Relaxed structures from a DFT study of Al(N(CH3)2)F2 adsorbed on Al-terminated D023-ZrAl3(110)

They can include metastable forms and reference structures, such as a clean host or a free molecule. Learned potentials proposed many of the starting structures, and made any amorphous part.

A slab (Al67C2F2H6NZr18), relaxed in rev-vdW-DF2 with the first 48 atoms held:
96
Lattice="12.1265 0 0 -0.2084 12.1247 0 0 0 25" pbc="T T F"
Al 6.063 0 6
Al 0.993 1.01 6
Al 8.05 2.021 6
Al 2.979 3.031 6
Al 10.036 4.042 6
Al 4.966 5.052 6
Al -0.104 6.062 6
Al 6.952 7.073 6
Al 1.882 8.083 6
Al 8.938 9.094 6
Al 3.869 10.104 6
Al 10.925 11.114 6
Al 3.529 0.505 7.417
Zr 10.662 1.439 7.417
Zr 5.437 2.602 7.417
Al 0.444 3.537 7.417
Al 7.502 4.546 7.417
Zr 2.508 5.481 7.417
Zr 9.41 6.644 7.417
Al 4.416 7.579 7.417
Al 11.474 8.588 7.417
Zr 6.481 9.523 7.417
Zr 1.256 10.685 7.417
Al 8.389 11.62 7.417
Al 6.063 0 8.834
Al 0.993 1.01 8.834
Al 8.05 2.021 8.834
Al 2.979 3.031 8.834
Al 10.036 4.042 8.834
Al 4.966 5.052 8.834
Al -0.104 6.062 8.834
Al 6.952 7.073 8.834
Al 1.882 8.083 8.834
Al 8.938 9.094 8.834
Al 3.869 10.104 8.834
Al 10.925 11.114 8.834
Zr 3.451 0.581 10.25
Al 10.584 1.516 10.25
Al 5.515 2.525 10.25
Zr 0.522 3.46 10.25
Zr 7.423 4.623 10.25
Al 2.43 5.558 10.25
Al 9.488 6.567 10.25
Zr 4.495 7.502 10.25
Zr 11.396 8.665 10.25
Al 6.403 9.599 10.25
Al 1.334 10.608 10.25
Zr 8.467 11.543 10.25
Al 6.067 0.003 11.642
Al 8.052 2.016 11.556
Al 10.032 4.044 11.585
Al -0.101 6.065 11.585
Al 1.88 8.077 11.583
Al 3.872 10.103 11.562
Al 0.995 1.012 11.702
Al 2.968 3.012 11.722
Al 4.974 5.066 11.706
Al 6.942 7.069 11.714
Al 8.947 9.116 11.726
Al 10.903 11.097 11.723
Zr 10.65 1.452 13.048
Zr 5.467 2.607 13.048
Zr 9.427 6.649 13.042
Zr 1.256 10.663 13.035
Zr 2.513 5.468 13.071
Zr 6.46 9.535 13.055
Al 3.482 0.554 13.348
Al 7.452 4.645 13.36
Al 4.478 7.513 13.4
Al 11.404 8.655 13.423
Al 8.4 11.597 13.426
Al 0.528 3.452 13.482
Al 8.067 2.085 14.18
Al 10.045 4.056 14.233
Al -0.1 6.06 14.237
Al 1.874 8.066 14.234
Al 3.847 10.061 14.19
Al 5.794 12.088 14.442
Al 0.992 0.973 14.493
Al 4.979 5.073 14.502
Al 6.951 7.076 14.527
Al 8.935 9.126 14.546
Al 10.897 11.108 14.542
Al 3.002 3.018 14.653
Al 5.443 2.349 15.934
N 5.768 0.459 16.379
F 3.652 2.578 16.381
H 3.501 12.051 16.521
H 7.856 0.782 16.687
F 6.242 3.243 17.121
H 4.637 10.817 17.147
C 4.442 11.903 17.071
C 7.009 0.262 17.165
H 7.051 11.313 17.225
H 4.523 0.179 18.091
H 6.895 0.667 18.183

A slab (Al67C2F2H6NZr18), relaxed in rev-vdW-DF2 with the first 48 atoms held:
96
Lattice="12.1265 0 0 -0.2084 12.1247 0 0 0 25" pbc="T T F"
Al 6.063 0 6
Al 0.993 1.01 6
Al 8.05 2.021 6
Al 2.979 3.031 6
Al 10.036 4.042 6
Al 4.966 5.052 6
Al -0.104 6.062 6
Al 6.952 7.073 6
Al 1.882 8.083 6
Al 8.938 9.094 6
Al 3.869 10.104 6
Al 10.925 11.114 6
Al 3.529 0.505 7.417
Zr 10.662 1.439 7.417
Zr 5.437 2.602 7.417
Al 0.444 3.537 7.417
Al 7.502 4.546 7.417
Zr 2.508 5.481 7.417
Zr 9.41 6.644 7.417
Al 4.416 7.579 7.417
Al 11.474 8.588 7.417
Zr 6.481 9.523 7.417
Zr 1.256 10.685 7.417
Al 8.389 11.62 7.417
Al 6.063 0 8.834
Al 0.993 1.01 8.834
Al 8.05 2.021 8.834
Al 2.979 3.031 8.834
Al 10.036 4.042 8.834
Al 4.966 5.052 8.834
Al -0.104 6.062 8.834
Al 6.952 7.073 8.834
Al 1.882 8.083 8.834
Al 8.938 9.094 8.834
Al 3.869 10.104 8.834
Al 10.925 11.114 8.834
Zr 3.451 0.581 10.25
Al 10.584 1.516 10.25
Al 5.515 2.525 10.25
Zr 0.522 3.46 10.25
Zr 7.423 4.623 10.25
Al 2.43 5.558 10.25
Al 9.488 6.567 10.25
Zr 4.495 7.502 10.25
Zr 11.396 8.665 10.25
Al 6.403 9.599 10.25
Al 1.334 10.608 10.25
Zr 8.467 11.543 10.25
Al 8.048 2.021 11.569
Al 10.038 4.042 11.597
Al -0.102 6.061 11.63
Al 1.881 8.085 11.563
Al 3.872 10.106 11.582
Al 5.853 12.121 11.581
Al 1.003 1.032 11.722
Al 2.958 3.022 11.722
Al 4.975 5.064 11.716
Al 6.945 7.055 11.716
Al 8.958 9.101 11.719
Al 10.913 11.102 11.715
Zr 10.64 1.439 13.047
Zr 5.428 2.587 13.043
Zr 2.508 5.503 13.05
Zr 1.269 10.693 13.042
Zr 9.428 6.62 13.067
Zr 6.492 9.511 13.059
Al 7.434 4.581 13.348
Al 11.45 8.632 13.335
Al 3.451 0.581 13.435
Al 0.434 3.551 13.422
Al 4.5 7.509 13.416
Al 8.457 11.541 13.41
Al 8.015 1.963 14.205
Al 1.943 8.115 14.192
Al 3.88 10.114 14.232
Al 5.843 12.111 14.232
Al 9.939 3.947 14.323
Al -0.029 6.153 14.416
Al 0.979 1.049 14.542
Al 2.937 3.044 14.541
Al 4.98 5.05 14.54
Al 8.954 9.086 14.547
Al 10.925 11.091 14.536
Al 6.963 7.062 14.551
Al 9.741 6.224 15.952
F 9.677 4.388 16.134
N 11.659 6.32 16.366
H 11.573 8.451 16.393
H 12.038 4.255 16.757
C -0.111 7.621 16.968
H 0.987 7.76 16.985
C 0.12 5.24 17.194
H 1.216 5.367 17.251
F 8.881 6.824 17.274
H 11.642 7.679 18.004
H 11.835 5.265 18.217

A slab (Al67C2F2H6NZr18), relaxed in rev-vdW-DF2 with the first 48 atoms held:
96
Lattice="12.1265 0 0 -0.2084 12.1247 0 0 0 25" pbc="T T F"
Al 6.063 0 6
Al 0.993 1.01 6
Al 8.05 2.021 6
Al 2.979 3.031 6
Al 10.036 4.042 6
Al 4.966 5.052 6
Al -0.104 6.062 6
Al 6.952 7.073 6
Al 1.882 8.083 6
Al 8.938 9.094 6
Al 3.869 10.104 6
Al 10.925 11.114 6
Al 3.529 0.505 7.417
Zr 10.662 1.439 7.417
Zr 5.437 2.602 7.417
Al 0.444 3.537 7.417
Al 7.502 4.546 7.417
Zr 2.508 5.481 7.417
Zr 9.41 6.644 7.417
Al 4.416 7.579 7.417
Al 11.474 8.588 7.417
Zr 6.481 9.523 7.417
Zr 1.256 10.685 7.417
Al 8.389 11.62 7.417
Al 6.063 0 8.834
Al 0.993 1.01 8.834
Al 8.05 2.021 8.834
Al 2.979 3.031 8.834
Al 10.036 4.042 8.834
Al 4.966 5.052 8.834
Al -0.104 6.062 8.834
Al 6.952 7.073 8.834
Al 1.882 8.083 8.834
Al 8.938 9.094 8.834
Al 3.869 10.104 8.834
Al 10.925 11.114 8.834
Zr 3.451 0.581 10.25
Al 10.584 1.516 10.25
Al 5.515 2.525 10.25
Zr 0.522 3.46 10.25
Zr 7.423 4.623 10.25
Al 2.43 5.558 10.25
Al 9.488 6.567 10.25
Zr 4.495 7.502 10.25
Zr 11.396 8.665 10.25
Al 6.403 9.599 10.25
Al 1.334 10.608 10.25
Zr 8.467 11.543 10.25
Al 6.066 0.005 11.586
Al 8.043 2.02 11.584
Al 10.033 4.045 11.576
Al -0.101 6.065 11.624
Al 1.877 8.085 11.561
Al 3.872 10.099 11.584
Al 0.991 1.007 11.689
Al 2.959 3.017 11.725
Al 4.98 5.061 11.704
Al 6.948 7.062 11.716
Al 8.96 9.103 11.726
Al 10.906 11.091 11.723
Zr 10.638 1.442 13.035
Zr 2.512 5.51 13.046
Zr 6.486 9.542 13.042
Zr 1.27 10.668 13.046
Zr 5.423 2.609 13.072
Zr 9.427 6.626 13.059
Al 0.51 3.476 13.348
Al 7.445 4.603 13.398
Al 4.509 7.538 13.352
Al 11.444 8.61 13.44
Al 8.454 11.556 13.418
Al 3.441 0.593 13.485
Al 6.057 0.007 14.239
Al 8.032 2.017 14.235
Al 10.011 4.024 14.216
Al 1.94 8.1 14.195
Al 3.884 10.115 14.232
Al 11.988 6.013 14.384
Al 0.947 0.986 14.461
Al 4.99 5.076 14.484
Al 6.951 7.071 14.526
Al 8.963 9.098 14.544
Al 10.912 11.091 14.54
Al 2.957 3.061 14.705
Al 2.243 5.497 15.931
F 0.421 5.737 16.174
H 0.461 3.127 16.558
N 2.525 3.655 16.586
H 4.566 4.021 17.088
F 2.9 6.521 17.1
C 1.338 3.034 17.213
H 1.518 1.961 17.41
C 3.672 3.541 17.517
H 3.914 2.48 17.704
H 1.107 3.525 18.174
H 3.446 4.036 18.475

A slab (Al67C2F2H6NZr18), relaxed in rev-vdW-DF2 with the first 48 atoms held:
96
Lattice="12.1265 0 0 -0.2084 12.1247 0 0 0 25" pbc="T T F"
Al 6.063 0 6
Al 0.993 1.01 6
Al 8.05 2.021 6
Al 2.979 3.031 6
Al 10.036 4.042 6
Al 4.966 5.052 6
Al -0.104 6.062 6
Al 6.952 7.073 6
Al 1.882 8.083 6
Al 8.938 9.094 6
Al 3.869 10.104 6
Al 10.925 11.114 6
Al 3.529 0.505 7.417
Zr 10.662 1.439 7.417
Zr 5.437 2.602 7.417
Al 0.444 3.537 7.417
Al 7.502 4.546 7.417
Zr 2.508 5.481 7.417
Zr 9.41 6.644 7.417
Al 4.416 7.579 7.417
Al 11.474 8.588 7.417
Zr 6.481 9.523 7.417
Zr 1.256 10.685 7.417
Al 8.389 11.62 7.417
Al 6.063 0 8.834
Al 0.993 1.01 8.834
Al 8.05 2.021 8.834
Al 2.979 3.031 8.834
Al 10.036 4.042 8.834
Al 4.966 5.052 8.834
Al -0.104 6.062 8.834
Al 6.952 7.073 8.834
Al 1.882 8.083 8.834
Al 8.938 9.094 8.834
Al 3.869 10.104 8.834
Al 10.925 11.114 8.834
Zr 3.451 0.581 10.25
Al 10.584 1.516 10.25
Al 5.515 2.525 10.25
Zr 0.522 3.46 10.25
Zr 7.423 4.623 10.25
Al 2.43 5.558 10.25
Al 9.488 6.567 10.25
Zr 4.495 7.502 10.25
Zr 11.396 8.665 10.25
Al 6.403 9.599 10.25
Al 1.334 10.608 10.25
Zr 8.467 11.543 10.25
Al 6.065 0 11.598
Al 8.052 2.019 11.63
Al 10.034 4.043 11.563
Al -0.101 6.064 11.582
Al 1.88 8.079 11.581
Al 3.866 10.104 11.569
Al 1.002 1.022 11.716
Al 2.972 3.013 11.716
Al 4.985 5.06 11.719
Al 6.94 7.061 11.715
Al 8.948 9.115 11.722
Al 10.903 11.106 11.722
Zr 9.423 6.652 13.042
Zr 6.459 9.522 13.047
Zr 1.248 10.67 13.043
Zr 10.662 1.462 13.05
Zr 5.456 2.579 13.067
Zr 2.52 5.47 13.06
Al 3.461 0.539 13.349
Al 7.478 4.591 13.336
Al 0.528 3.467 13.416
Al 4.485 7.5 13.41
Al 11.397 8.664 13.436
Al 8.38 11.634 13.421
Al 10.099 4.074 14.191
Al -0.092 6.073 14.231
Al 1.871 8.069 14.232
Al 3.835 10.046 14.206
Al 5.758 12.03 14.324
Al 8.127 2.113 14.416
Al 1.008 1.008 14.54
Al 4.982 5.045 14.547
Al 6.952 7.05 14.536
Al 8.924 9.133 14.542
Al 10.883 11.128 14.541
Al 2.99 3.02 14.551
Al 5.769 2.185 15.951
F 5.706 0.348 16.133
N 7.687 2.279 16.366
H 7.599 4.41 16.393
H 8.075 0.215 16.749
C 8.041 3.581 16.969
H 9.139 3.723 16.991
C 8.272 1.199 17.195
H 9.366 1.331 17.266
F 4.907 2.781 17.273
H 7.663 3.637 18.004
H 7.847 1.216 18.213

A slab (Al67C2F2H6NZr18), relaxed in rev-vdW-DF2 with the first 48 atoms held:
96
Lattice="12.1265 0 0 -0.2084 12.1247 0 0 0 25" pbc="T T F"
Al 6.063 0 6
Al 0.993 1.01 6
Al 8.05 2.021 6
Al 2.979 3.031 6
Al 10.036 4.042 6
Al 4.966 5.052 6
Al -0.104 6.062 6
Al 6.952 7.073 6
Al 1.882 8.083 6
Al 8.938 9.094 6
Al 3.869 10.104 6
Al 10.925 11.114 6
Al 3.529 0.505 7.417
Zr 10.662 1.439 7.417
Zr 5.437 2.602 7.417
Al 0.444 3.537 7.417
Al 7.502 4.546 7.417
Zr 2.508 5.481 7.417
Zr 9.41 6.644 7.417
Al 4.416 7.579 7.417
Al 11.474 8.588 7.417
Zr 6.481 9.523 7.417
Zr 1.256 10.685 7.417
Al 8.389 11.62 7.417
Al 6.063 0 8.834
Al 0.993 1.01 8.834
Al 8.05 2.021 8.834
Al 2.979 3.031 8.834
Al 10.036 4.042 8.834
Al 4.966 5.052 8.834
Al -0.104 6.062 8.834
Al 6.952 7.073 8.834
Al 1.882 8.083 8.834
Al 8.938 9.094 8.834
Al 3.869 10.104 8.834
Al 10.925 11.114 8.834
Zr 3.451 0.581 10.25
Al 10.584 1.516 10.25
Al 5.515 2.525 10.25
Zr 0.522 3.46 10.25
Zr 7.423 4.623 10.25
Al 2.43 5.558 10.25
Al 9.488 6.567 10.25
Zr 4.495 7.502 10.25
Zr 11.396 8.665 10.25
Al 6.403 9.599 10.25
Al 1.334 10.608 10.25
Zr 8.467 11.543 10.25
Al 8.049 2.014 11.569
Al 10.037 4.037 11.595
Al -0.098 6.057 11.61
Al 1.88 8.083 11.585
Al 3.875 10.106 11.585
Al 5.853 12.117 11.585
Al 1.006 1.033 11.724
Al 2.955 3.022 11.729
Al 4.961 5.057 11.708
Al 6.928 7.053 11.727
Al 8.943 9.107 11.695
Al 10.915 11.105 11.713
Zr 10.647 1.445 13.048
Zr 5.436 2.583 13.041
Zr 9.428 6.63 13.001
Zr 1.276 10.693 13.039
Zr 2.49 5.505 13.074
Zr 6.493 9.502 13.081
Al 11.445 8.654 13.31
Al 3.461 0.574 13.423
Al 7.428 4.612 13.358
Al 8.452 11.555 13.388
Al 0.451 3.538 13.453
Al 4.518 7.491 13.514
Al 8.024 1.976 14.203
Al 1.902 8.112 14.231
Al 3.876 10.103 14.238
Al 5.85 12.104 14.235
Al 9.974 3.946 14.318
Al 12.017 6.175 14.37
Al 0.991 1.041 14.542
Al 2.948 3.025 14.547
Al 4.958 5.018 14.508
Al 8.98 9.108 14.462
Al 10.925 11.094 14.522
Al 7.04 7.063 14.753
Al 9.526 6.241 15.749
F 9.674 4.446 16.139
F 11.185 6.557 16.322
H 7.176 4.652 16.735
N 7.861 6.669 16.664
H 8.386 8.698 17.063
C 7.201 5.547 17.372
C 7.866 7.855 17.547
H 6.163 5.82 17.633
H 6.835 8.182 17.77
H 7.74 5.297 18.302
H 8.38 7.634 18.499
